Calculated properties

cubic Sr2InSn(110) slab (Fm-3m, cubic), 11.3 Å thick by r2SCAN -> surface energy γ 0.53 J m⁻²
tetragonal IrIn2(101) slab (I4/mcm, tetragonal), 4.3 Å thick by HSE03+SOC (remark: doubtful: it includes the strain energy of another functional's geometry) -> surface energy γ 0.88 J m⁻²
tetragonal Mg8Bi(101) slab (I4/mmm, tetragonal), 12.1 Å thick by MS-PBEl (remark: doubtful: it includes the strain energy of another functional's geometry) -> surface energy γ 0.68 J m⁻²
trigonal Sr2CaAg3(10-10) slab (P-3m1, trigonal), 9.3 Å thick by HSE06 (remark: doubtful: it includes the strain energy of another functional's geometry) -> surface energy γ 0.56 J m⁻²